Computed values

Crystal, System, Method, Remark, "Core-level Mo 3d5/2 binding energy (from the Fermi level, calibrated to one measured line) [eV]", Core-level Mo 3d5/2 binding-energy shift (relative to the substrate's own line) [eV], Initial-state part of the Mo 3d5/2 shift (relative to the substrate's own line) [eV], Final-state (screening) part of the Mo 3d5/2 shift (relative to the substrate's own line) [eV]
bare Mo(110), "surface Mo atom (bonded to 2 H and 10 Mo, and to Si of the adsorbate; 0.1 Å above the adsorbate-free surface's top heavy atom; one of 2 alike) beside reacted SiH4 (split into SiH (on Mo) and 3 × H (on Mo)), coverage 0.89 per nm²", r2SCAN ΔSCF on r2SCAN+rVV10 geometries, "its lab check passed, but had no case like this; other products may be lower", 227.86, -0.04, -0.01, -0.03